Computed values

When Fe₆CSi₂ (P6̄2m, hexagonal) (no spin) is calculated with DFT-LDA (remark: doubtful: it includes the strain energy of another functional's geometry), the energy relative to the ferromagnetic start is 13.72 meV per Fe atom.
When Fe4N3 (I4/mmm) (no spin) is calculated with RPA@PBEsol (remark: doubtful: it includes the strain energy of another functional's geometry), the energy relative to the ferromagnetic start is 228.4 meV per Fe atom.
When Fe₂YbGe₂ (I4/mmm, tetragonal) (no spin) is calculated with DFT-LDA (remark: doubtful: it includes the strain energy of another functional's geometry), the energy relative to the ferromagnetic start is -251.8 meV per Fe atom.
We ran mBEEF on FePtF6 (P-31c) (no spin) (remark: doubtful: it includes the strain energy of another functional's geometry) and found that its energy relative to the ferromagnetic start is 1299 meV per Fe atom.
When FeGaIn (Pmmm) (spins alternating (100) planes) is calculated with r2SCAN meta-GGA (remark: doubtful: it includes the strain energy of another functional's geometry), the energy relative to the ferromagnetic start is 143.5 meV per Fe atom.
We ran WC on FeBaSbO₆ (P312, trigonal) (no spin) (remark: doubtful: it includes the strain energy of another functional's geometry) and found that its energy relative to the ferromagnetic start is 988.7 meV per Fe atom.
When AuPd₃Fe₂ (P4/mmm, tetragonal) (no spin) is calculated with DFT (PBEsol) (remark: doubtful), the energy relative to the ferromagnetic start is 837.5 meV per Fe atom.
We ran r2SCAN meta-GGA on Pt₄Fe₅ (I4/mmm, tetragonal) (spins alternating (001) planes) (remark: doubtful: it includes the strain energy of another functional's geometry) and found that its energy relative to the ferromagnetic start is 265.3 meV per Fe atom.
We ran MS2 on FeRb₂O₄ (Cmcm, orthorhombic) (no spin) (remark: doubtful: it includes the strain energy of another functional's geometry) and found that its energy relative to the ferromagnetic start is 864.2 meV per Fe atom.
When FeSn2 (Fddd) (spins alternating (010) planes) is calculated with OFR2 (remark: doubtful: it includes the strain energy of another functional's geometry), the energy relative to the ferromagnetic start is 118.8 meV per Fe atom.
We ran BEEF-vdW on FeSn (C2/m) (spins alternating (010) planes) (remark: doubtful: it includes the strain energy of another functional's geometry) and found that its energy relative to the ferromagnetic start is 64.56 meV per Fe atom.
We ran rMS-RPBEl on ordered FeSi₀.₂₅Ge₀.₇₅ (Cm, monoclinic) (no spin) (remark: doubtful: it includes the strain energy of another functional's geometry) and found that its energy relative to the ferromagnetic start is 207.0 meV per Fe atom.
When Pt₅Fe (Cmmm, orthorhombic) (no spin) is calculated with N12 (remark: doubtful: it includes the strain energy of another functional's geometry), the energy relative to the ferromagnetic start is 957.9 meV per Fe atom.
We ran DFT (PBEsol) on SrZrFe4Ge4 (C2/m) (no spin) (remark: doubtful) and found that its energy relative to the ferromagnetic start is 168.2 meV per Fe atom.
We ran r2SCAN meta-GGA on FeRbCs₂F₆ (I4/m, tetragonal) (spins alternating (001) planes) (remark: doubtful: it includes the strain energy of another functional's geometry) and found that its energy relative to the ferromagnetic start is 1.26 meV per Fe atom.
We ran r2SCAN meta-GGA on FeB (Pnma) (spins alternating (010) planes) (remark: doubtful: it includes the strain energy of another functional's geometry) and found that its energy relative to the ferromagnetic start is 64.68 meV per Fe atom.
We ran WC on ScFeGe (I4/mmm) (no spin) (remark: doubtful: it includes the strain energy of another functional's geometry) and found that its energy relative to the ferromagnetic start is 1.49 meV per Fe atom.
We ran optB86b-vdW on FeCSi (C2/m) (no spin) (remark: doubtful: it includes the strain energy of another functional's geometry) and found that its energy relative to the ferromagnetic start is 20.96 meV per Fe atom.
We ran mBEEF on Fe3Au8 (C2/m) (spins alternating (010) planes) (remark: doubtful: it includes the strain energy of another functional's geometry) and found that its energy relative to the ferromagnetic start is 54.87 meV per Fe atom.
When Fe3Pd5 (Cmmm) (spins alternating (100) planes) is calculated with LAK (remark: doubtful: it includes the strain energy of another functional's geometry), the energy relative to the ferromagnetic start is 64.04 meV per Fe atom.
When FeWTa₂ (P4/mmm, tetragonal) (spins alternating (110) planes) is calculated with r2SCAN meta-GGA (remark: doubtful: it includes the strain energy of another functional's geometry), the energy relative to the ferromagnetic start is 142.3 meV per Fe atom.
When Fe8Al2Si (C2/m) (spins alternating (010) planes) is calculated with r2SCAN meta-GGA (remark: doubtful: it includes the strain energy of another functional's geometry), the energy relative to the ferromagnetic start is 192.7 meV per Fe atom.
We ran BEEF-vdW on SnTlFe₆ (P4/mmm, tetragonal) (no spin) (remark: doubtful: it includes the strain energy of another functional's geometry) and found that its energy relative to the ferromagnetic start is 509.7 meV per Fe atom.
When CdFeC2O6 (R-3) (spins alternating (10-10) planes) is calculated with r2SCAN meta-GGA (remark: doubtful: the cells may be in different spin or electronic states, so their differences needn't come from the stated change), the energy relative to the ferromagnetic start is -282.6 meV per Fe atom.